DFT results

At the r2SCAN+rVV10 level, the band of the twist of SiH2 bonded to two Si (mixed with the motion of the slab's own bonds; one mode per cell) at the reacting site before the step SiH2* → Si* + H2(g) (bridging the two atoms of one dimer (Si and Si)) on otherwise clean Si(001)-(2×1) surface (2.4 nm² per periodic cell) shows a harmonic wavenumber of 554 cm-1 and a harmonic wavenumber with D in place of H of 436 cm-1.